r2SCAN run on half-Heusler VRuSb, antimony-121 Mössbauer spectra finished: isomer shift against InSb (Sb) = 2.80 mm/s, quadrupole coupling (Sb) = 0.00 mm/s
HSE06 run on TlNpGeO5 (C2/c, monoclinic) finished: calculated band gap = 2.56 eV